| Crystal | Symmetry | Method | Remark | Excess enthalpy over a mechanical mixture of Cmc21 Ca₂GeP₂ and Cmc21 Ca₂SnP₂ [meV per atom] |
|---|---|---|---|---|
| monoclinic ordered Ca₂Sn₀.₅Ge₀.₅P₂ | Cm | PET-MAD-S 1.6 (machine-learned potential) | doubtful: the cell and its end members may not have kept one structure | 4.156 |